crystal; space group; system; functional; result
PbRhHfLi; F-43m; -; r2SCAN meta-GGA; "lowest zone-center optical phonon frequency (negative if imaginary) 129.0 1/cm; direction-averaged optical dielectric constant 18.02; long-wavelength refractive index n∞ averaged over polarisation directions 4.245; optical birefringence (extraordinary minus ordinary) 0.000"
Ga4InP5; I-4; -; GFN1-xTB (tight binding); lowest zone-center optical phonon frequency (negative if imaginary) 87.74 1/cm
Ag2Cs2SeTe; P-6m2; -; r2SCAN meta-GGA; lowest zone-center optical phonon frequency (negative if imaginary) 37.19 1/cm
ZnCo4La2Ge3; P-4m2; -; r2SCAN meta-GGA; lowest zone-center optical phonon frequency (negative if imaginary) 81.19 1/cm
CuSn; P6/mmm; -; DFT (PBEsol); lowest zone-center optical phonon frequency (negative if imaginary) 30.67 1/cm
berndtite (tin disulfide); P-3m1; +0.8% biaxial strain in the (10-10) plane; BEEF-vdW; lowest zone-center optical phonon frequency (negative if imaginary) 184.8 1/cm
GaAl2BP4; P3m1; -; DFT-LDA; lowest zone-center optical phonon frequency (negative if imaginary) 71.94 1/cm
HfSc2N3; I4/mmm; -; HSE06 hybrid DFT; lowest zone-center optical phonon frequency (negative if imaginary) 183.6 1/cm
cinnabar-type cadmium telluride; -; +2.4% biaxial strain in the (10-10) plane; PET-MAD-S 1.6 (machine-learned potential); lowest zone-center optical phonon frequency (negative if imaginary) 30.04 1/cm
Ti4C; I4_1/amd; -; HSE06 hybrid DFT; lowest zone-center optical phonon frequency (negative if imaginary) 98.74 1/cm
L10 iron platinum; -; -; DFT (PBEsol); lowest zone-center optical phonon frequency (negative if imaginary) 167.8 1/cm
PtF2Br2; Cmmm; -; r2SCAN+D3(BJ); lowest zone-center optical phonon frequency (negative if imaginary) 87.06 1/cm